When the reaction O-[C3H9Si]* + HfCp2Me2 → O-Hf(C5H5)2Me* + [C3H9Si]Me (HfCp2Me2 = bis(cyclopentadienyl)dimethylhafnium) at a full inhibitor layer of (dimethylamino)trimethylsilane (bound by SiMe3(NMe2) + H* → SiC3H9* + C2H7N; 2.8 per nm²), less one molecule per cell, on amorphous SiO2 with 4.1 OH per nm² (1.45 nm² cell) is calculated with ωB97M-V//r²SCAN+rVV10 (remark: not checked against measurements; an unconfirmed saddle; one patch of a glass that a learned potential made; the slab has a lower form), the ΔETS (vs. separated reactants) is 1.28 eV and the activation barrier relative to the adsorbed state is 2.16 eV.
When thermal ALD of Rh on Rh(111) from RhCl3, then H2 (doses: 10 Pa for 2 s then 100 Pa for 10 s, with 5 s purges) is calculated with a mean-field microkinetic model on r²SCAN+rVV10//rev-vdW-DF2 (worse than guessing on published processes) (remark: this model missed its lab check; the slab's lower magnetic state isn't used), the lowest deposition temperature within the ALD window, scanned from 50 to 400 °C is 150 °C and the high-temperature end of the ALD window for a scan from 50 to 400 °C is 325 °C.
When a Cl atom (bonded to Hf, and to Si of the surface; one of 2 alike) of intact adsorbed HfCl4 on adsorbate-free (111) surface of CoSi₂ with Si/Co/Si as its top three atomic layers (surface concentration Γ = 0.91 nm⁻²) is calculated with r²SCAN ΔSCF on r²SCAN+rVV10 geometries (remark: its lab check passed, but had no case like this; at best metastable, as a reacted form is lower), the Cl 2p3/2 core-electron binding energy (CEBE) from EF on a scale anchored to one measured line is 198.79 eV.
We ran transition-state theory on r²SCAN+rVV10 on bis(cyclopentadienyl)ruthenium adsorbed on a full inhibitor layer of ethanol (bound by EtOH → C2H5O* + ½ H2; 6.7 per nm²) on TiN(100) (clean surface) (1.78 nm² supercell) (remark: not checked against measurements; with estimated vibrations) and found that its Arrhenius Ea for molecular desorption at 250 °C is 0.39 eV, its log10 of the pre-exponential for desorption of the adsorbed molecule without reaction, in s⁻¹, at 250 °C is 16.3, its 150 °C rate constant for desorption as the intact molecule, as log10(k/s⁻¹) is 11.7 and its 250 °C rate constant for desorption as the intact molecule, as log10(k/s⁻¹) is 12.6.
When the gas-phase dissociative ionization e⁻ + Mo(NtBu)2(NMe2)2 → Mo(NtBu)2(NMe2) + NMe2⁺ + 2 e⁻ is calculated with B2GP-PLYP-D3(BJ)//ωB97X-D3(BJ) (remark: not checked against measurements; a ground state's spin is unsure; the ion is taken intact, though it has a lower isomer), the minimum energy thermochemically required for the reaction at 0 K is 12.26 eV.
When gaseous SiF3(acac) (name: (acetylacetonato)trifluorosilane) is calculated with ωB97M-V//ωB97X-D3(BJ) (remark: not checked against measurements), the vertical ionization energy is 10.02 eV, the adiabatic ionization potential with rearrangement of the cation is 9.39 eV, the vertical first electron affinity is 0.69 eV, the electron affinity E(optimized neutral) − E(optimized anion) is 1.17 eV and the anion vertical detachment energy is 1.56 eV.
We ran GGA-PBEsol on R3c-LiNbO₃, 180° wall on (10-10) (the X wall) (remark: not checked against measurements) and found that its domain wall energy per unit area is 162.3 mJ/m², its Peierls barrier of the domain wall per unit area is 18.8 mJ/m² and its polarization change from one side of the DW to the other is 160.0 μC/cm2.
We ran LAK on r²SCAN geometries on a Ga atom (bonded to 5 O; 3.85 Å from the defect) at an O vacancy holding one H (charge +1; as H on metal; the missing O was bonded to 1 In and 2 Ga; nearest metals Ga at 1.9 Å, Ga at 2.0 Å, In at 2.3 Å, In at 3.3 Å and Ga at 3.5 Å) in non-crystalline In-Ga oxide of metal composition In:Ga = 1:2 (remark: such values missed their lab check; a learned potential made the glass) and found that its nuclear quadrupole coupling constant C_Q of ⁷¹Ga is 12.1 MHz.
When oxygen vacancy defect in an amorphous HfO₂ capacitor with top and bottom Pt(111) electrodes (within the amorphous HfO₂ layer, d = 5.6 Å from the electrode's outermost plane, interface 1, 3 Hf neighbours, 9.9×10¹³ cm^-2) is calculated with LAK (remark: one site in one model; only metastable here; includes a wider rearrangement of the stack; a lone defect's would differ; run without spin; not checked against measurements), the defect formation energy for electrons exchanged with the electrode Fermi level, with respect to O₂ molecules is 3.04 eV and the E_scav(O), this site → interstitial in the electrode interior (negative = exothermic) is 4.01 eV.
We ran HSE06 + Boltzmann transport with a constant relaxation time on Ru (crystal structure from r2SCAN) (remark: the same calculation in r2SCAN missed its lab check on Hall coefficients for a constant mean free path) and found that its ordinary low-field Hall coefficient RH for B ∥ a at 295 K (negative for electrons) is 0.869 ×10⁻¹⁰ m³/C, its low-field ordinary RH (295 K, H ∥ c) is 0.724 ×10⁻¹⁰ m³/C and its directionally averaged low-field Hall coefficient R0 at T = 295 K is 0.820 ×10⁻¹⁰ m³/C.
When the reaction Si-Si + H2O → Si-OH + H-Si of one molecule with one Si-Si bond in hydrogenated amorphous silicon carbide (SiC:H) with 42% H (modelled as Si40C44H60) (at one 2.4 Å bond picked as typical, with the attacked Si bonded to 1 H, 1 C and 2 Si, and the leaving Si to 3 C and 1 Si at angles of 89°, 111° and 119° to the bond, at the transition state) is calculated with r²SCAN+rVV10 (remark: the glass is a bond-switching model), the partial charge of the attacked silicon from Bader analysis is 1.56 e, the Bader charge q(Si) of the leaving atom is 1.80 e, the Bader charge on the O atom of the molecule is -1.42 e and the Bader effective charge of the H atom that undergoes transfer is 0.59 e.
When Hf₀.₅Zr₀.₅O₂ in the tetragonal P42/nmc structure with Tm replacing 18.8% of the cations, charge-balanced by vacancies on 4.69% of the O sites (cell and ions relaxed to zero stress, single Hf₁₃Zr₁₃Tm₆O₆₁ SQS cell) is calculated with GGA-PBEsol (remark: not checked against measurements; nearer to cubic than to tetragonal), the mean high-frequency relative permittivity is 5.17.
We ran transition-state theory on r²SCAN+rVV10 on the reaction O-H* + BCl3 → O-BCl2* + HCl (first ligand exchange) on Si(100)-2×1 saturated with coadsorbed OH and H (one pair per dimer, all OH on one side of the row) (1.18 nm² supercell) (remark: this method missed its lab check on barriers) and found that its log_10 k(400 °C) for barrier crossing by the adsorbed reactant (k in s⁻¹) is 6.4.
When Al_i in amorphous SiO₂ (charge q = +2, EF − E_VBM = Eg/2, mean of the per-cell minimum-energy sites) is calculated with DD-PBE0 on r²SCAN geometries (remark: not checked against measurements; a learned potential made the glass; charge or spin leaves the guest in some cells), the solution energy (atomic Al reference) is -1.98 eV.
When a pair made of substitutional silicon on the hafnium site and substitutional tin on the hafnium site (Si_Hf–Sn_Hf) in monoclinic HfO₂ (charge -2, C1 symmetry, local vibrational mode: the 3rd highest of 3) is calculated with HSE06 at r²SCAN's lattice (remark: its lab check passed, but had no case like this; the structure may be metastable in r2SCAN; may lie within the host's longitudinal optical band), the harmonic wavenumber ν̃ is 845 cm-1.
When the band of the antisymmetric Zn-O stretch of O bonded to four Zn (mixed with the skeletal bend at Zn bonded to two F and two O; skeletal bend at Zn bonded to F and three O; 8 modes per cell) on fluorinated wurtzite ZnO(10-10), with 11.9 F per nm² (cell area 1.3 nm²) is calculated with GGA-PBEsol (remark: such values missed their lab check in r2SCAN+rVV10), the intensity-weighted mean harmonic frequency is 504 cm-1.